First-principles data

theta-Al₂O₃, vacancy on the oxygen sublattice, oxygen site having 3 aluminum neighbours, mean distance 1.79 Å, excess of spin-up over spin-down worth 0 μB at charge 0 and 1 μB at charge -1; DD-r2SCAN (remark: such barriers missed their lab check, and real ones can be far lower); classical capture barrier from the configuration-coordinate curves (electron capture at charge 0): 0.03 eV; Marcus capture barrier (electron capture at charge 0): 0.03 eV
the reaction SiH2I2* → SiHI2* + H* on Si-terminated TaSi2(10-12) precovered with 15.7 F per nm², 1.53 nm² cell; optB88-vdW//rev-vdW-DF2 (remark: the same calculation in rev-vdW-DF2 missed its lab check on clean surfaces' barriers; the layer has a lower arrangement that the search missed; the surface itself rearranges; the layer rearranges into a lower form than its reference; the search may have missed a lower arrangement of the layer; may include a further rebuilding of the surface); energy of the transition state relative to the gas-phase reactant: 0.47 eV
F-43m BAs containing 5.7×10²⁰ cm⁻³ of Be_B defects (1.56% of B sites), periodically repeated neutral dopants, lattice constants fixed at the undoped r2SCAN values, no SOC; TASK on r2SCAN geometries (remark: the same calculation in HSE06 missed its lab check); optical effective mass of the holes: 0.298 m_e; unscreened plasma energy: 1.62 eV
(2×2)-O/Ru(0001) (0.25 ML, hcp hollow), C atom (bonded to H, 2 C and Ru; one of 5 alike) of intact adsorbed (benzene)(1,3-cyclohexadiene)ruthenium, coverage 0.99 × 10¹⁴ cm⁻²; PBEsol ΔSCF on r2SCAN+rVV10 geometries (remark: its lab check passed, but had no case like this; partly dissociated, with a bond stretched by over 18%; at best metastable, as a reacted form is lower); core-level C 1s binding energy (from the Fermi level, calibrated to one measured line): 284.38 eV
F2 adsorbed on α-cristobalite SiO2(101) with 4.9 F per nm², coverage 0.61 per nm², intact; r2SCAN+rVV10; deformation energy of the surface: 0.00 eV; deformation energy of the adsorbate: 0.00 eV; interaction energy of the deformed adsorbate and surface: -0.19 eV; nonlocal dispersion term of the adsorption energy: -0.09 eV; zero-point energy change on adsorption: 0.02 eV; highest harmonic wavenumber of the adsorbate: 1028 cm-1
cubic Ni (space group Fm-3m), close-packed step with a triangular microfacet (type B) between (111) terraces, 11-fold coordinated Ni atom (neighbors within 2.94 Å) on the stepped (553) surface with 9.2 Å wide terraces and unreconstructed single-layer steps; PBEsol; outward displacement from the bulk site (normal to the vicinal surface): 0.04 Å; mean change in its bond lengths from the bulk: -0.1 %; centre of its occupied d states (relative to the Fermi level): -2.02 eV; atomic magnetic moment: 0.63 μB
aqueous conversion of [TeF2(OH)3]⁻ (distorted square pyramidal, singlet) to [TeOF2(OH)]⁻ (seesaw, singlet), equation balanced using liquid H2O; ωB97M-V/SMD//B3LYP-D4 with no outer waters (remark: not checked against measurements); standard Gibbs energy change at 25 °C: -19.8 kJ/mol
intergranular diffusion of Be along the Σ5 (210)[001] symmetrical tilt boundary in fcc Rh; r²SCAN (remark: this method missed its lab check); energy of the substitutional Be above the most stable state of Be there: 0.62 eV; energy of the Be interstitial or interstitialcy above the most stable state of Be there: 0.00 eV
interstitial O near the interfaces of the Hf₀.₅Zr₀.₅O₂/SiO₂ stack on Si(001), 1.9 Å into the amorphous Hf0.5Zr0.5O2 from interface 2, the first interface of SiO2 with Hf0.5Zr0.5O2, bonded to 2 Hf + 1 O at charge 0, bonded to 2 Hf + 1 Zr at charge -2, Fermi level at the VBM of Si, against O2 molecules; r²SCAN (remark: one site in one model; not checked against measurements); formation energy (charge 0): 0.37 eV; formation energy (charge -2): -3.11 eV
tetragonal SrTiO₃(001) (TiO₂ termination), clean at the outset, carrying 5.0 adsorbed HF per nm², 1.21 nm² slab cell; r2SCAN+rVV10 (remark: a rebuilt layer, which a real surface needn't reach; from a provisional projection); mean ICOHP of the intact back bonds to O before the modification (surface Ti bonded to 2 F of the added atoms): -4.86 eV; mean ICOHP of the intact back bonds to O after the modification (surface Ti bonded to 2 F of the added atoms): -4.98 eV
clean (110)-oriented RuAl surface, C atom (bonded to 3 H and Si; one of 3 alike) of intact adsorbed SiMe3(OMe), coverage 1.00 × 10¹⁴ cm⁻²; PBEsol ΔSCF on r2SCAN+rVV10 geometries (remark: not checked against measurements; at best metastable, as a reacted form is lower; the hole is probably overscreened in this small cell; a charge-transfer final state, so the main line may lie higher); core-level C 1s binding-energy shift (relative to C bonded to 3 H and Si in gaseous SiMe3(OMe), after adding the adsorbate-free surface's work function): 0.15 eV
hexagonal NbSi₂ (space group P6₂22), osmium-on-silicon substitution, chemical-potential range limited by precipitation of the pure elements or by vacancies forming spontaneously, without other compounds as competing phases; PBEsol on r2SCAN geometries (remark: not checked against measurements); solution energy (Nb-rich, Os from bulk Os): 1.49 eV; solution energy (Si-rich, Os from bulk Os): 2.48 eV
gas-phase SiH₃⁺ formation via e⁻ + Nb(SiH₃)F₄ → NbF₄ + SiH₃⁺ + 2e⁻; CCSD(T)//ωB97X-D3(BJ) (remark: not checked against measurements); thermochemical threshold energy at 0 K: 9.91 eV
gas-phase dissociative electron attachment e⁻ + TiF4(NCMe) → TiF3(NCMe)⁻ (rearranged) + F, NCMe: acetonitrile; CCSD(T)//ωB97X-D3(BJ) (remark: not checked against measurements; some of this molecule's thresholds have a large triples correction); thermochemical threshold energy at 0 K: 3.35 eV
dimerized Ge(100) (2×1) fully covered by OH/H pairs, one per dimer, with the OH groups in line along one side of the row, C atom (in C2H6Ga; bonded to 3 H and Ga; one of 2 alike) of the adsorbed product of the step O-H* + GaMe3 → O-GaMe2* + CH4, coverage 0.78 × 10¹⁴ cm⁻²; r2SCAN on r2SCAN+rVV10 geometries (remark: the product may have lower forms); Bader charge of C (ground state): -0.34 e; Bader charge of C (with the core hole, counting its charge): -1.19 e; adsorbate's gain of Bader electrons with the core hole (which overstates the charge transfer): 0.13; range of the initial-state C 1s shifts over the like atoms (highest less lowest): 0.06 eV
amorphous Ga2O3, Ga atom (bonded to 5 O; 3.00 Å from the defect) at an O vacancy holding one H (charge -1; as H on metal; the missing O was bonded to 3 Ga; nearest metals Ga at 2.0 Å, Ga at 2.0 Å, Ga at 2.6 Å, Ga at 2.7 Å and Ga at 3.0 Å); r²SCAN (remark: not checked against measurements; a learned potential made the glass; metals trap two of the electrons; without the cell's charged background, about 0.2 eV higher per unit of positive charge; with the core hole its sign may differ); initial-state Ga 1s binding-energy shift (relative to its element's mean in the defect-free film): -0.23 eV; initial-state Ga 1s binding-energy shift (relative to the same atom without the defect): -0.11 eV
H₂O₂* dissociation to 2 OH* on Mo(110) pre-covered with 8.9 Cl atoms/nm², slab cell with a surface area of 1.12 nm²; RPBE//rev-vdW-DF2 (remark: an adsorbed state may be short-lived; only a state on top of the layer, and a chemisorbed one may have been missed; the barrier may be too high, as the path starts above the reactants' lowest state; the layer rearranges into a higher form than its reference, and a lower one may exist; the saddle is mainly another motion than the bond's breaking; the reactant is unbound in this method, so this means little); activation barrier from the adsorbed reactant: 1.34 eV
Ge-doped Zn₂SnO₄ (P₄₁₂₂), 6.25% Ge_Zn, 1.5×10²¹ cm⁻³, neutral dopant in a periodic supercell, site coordinated by 4 O, undoped r2SCAN lattice parameters, site symmetry 2, without SOC; LAK on r2SCAN geometries (remark: not checked against measurements; another form is close in energy, and other methods may prefer it); shift of the valence band edge on doping (aligned at the host's cores): -0.025 eV; spectral weight kept by the valence band edge: 97 %; share of the valence band edge on Ge: 0.1 %
reaction Co(tmeda)Cl2* → CoCl2* + tmeda* on Co/Si-terminated CoSi2(110), tmeda: tetramethylethylenediamine; RPBE//rev-vdW-DF2 (remark: this method puts whole depositions too far uphill); reaction energy (each species adsorbed separately): -0.67 eV
reaction CoCp(CO)2* → Co(cyclo[CCHCHCHCH])(CO)2* + H* on Co/Si-terminated CoSi(100) precovered with 14.1 Si per nm², slab cell with a surface area of 1.56 nm²; r2SCAN+rVV10//rev-vdW-DF2 (remark: the same calculation in rev-vdW-DF2 missed its lab check on clean surfaces' barriers; the surface itself rearranges; the barrier may be too high, as the path starts above the reactants' lowest state; the slab's lower magnetic state isn't used); activation barrier from the adsorbed reactant: 1.46 eV
gas-phase oxidative addition Ir(EtCp)(CO) + NH3 → IrH(EtCp)(NH2)(CO); transition-state theory with Eckart tunneling on ωB97M-V//ωB97X-D3(BJ) (remark: this method missed its lab check on rates; needs a change of spin, so may be far slower; overstated, as the saddle lies below the reactants; may be far slower at low pressure; strong spin-orbit coupling is left out); log10 of the rate constant in cm³ molecule⁻¹ s⁻¹ (100 °C, singlet path, high-pressure limit): -9.5; log10 of the rate constant in cm³ molecule⁻¹ s⁻¹ (200 °C, singlet path, high-pressure limit): -10.3; log10 of the rate constant in cm³ molecule⁻¹ s⁻¹ (300 °C, singlet path, high-pressure limit): -10.9; log10 of the rate constant in cm³ molecule⁻¹ s⁻¹ (400 °C, singlet path, high-pressure limit): -11.3
β-phase ZrF₄(100), ligand transfer F* + CH3COOH → CH3COO* + HF, which hands CH3COO to a top Zr atom (originally bonded to 6 F), 1.54 nm² slab cell; rev-vdW-DF2//r2SCAN+rVV10 (remark: not checked against measurements; the product has a lower form); reaction energy (from the separated reactants to the separated products): 0.38 eV; desorption energy of the gaseous product: 0.87 eV
2H-AlN, scandium-on-aluminum substitution neighboring a titanium-on-aluminum substitution, charge 0, spin 1/2, about Cs symmetry, nucleus: Ti with 4 N at 1.96 to 2.04 Å, part of the defect and with the most spin; HSE06 (remark: transition-metal guests' couplings missed their lab check; the orbital term is left out, and may be large); axial ⁴⁷Ti hyperfine coupling b (A∥ = a + 2b): 13.3 MHz
the aqueous cleavage of the Mo-O bond of MoO2(OH)-OMoO2OH (a cluster model of MoO3) by HF, no further explicit waters, etchant at 1 mol/L, a path on which the metal first binds the new group; r2SCAN-D4/SMD//B3LYP-D4 (remark: this method missed its lab check; the change with temperature is unreliable; the metal has fewer neighbors than in many solids, so may react far more easily than its film; the metal may hold too few waters; ωB97M-V's barriers on metals are below measured ones; forms with a further bridge, which can be much lower, were left out); log10 of the Eyring rate per bond in s⁻¹ (80 °C, 1 mol/L of etchant): 7.5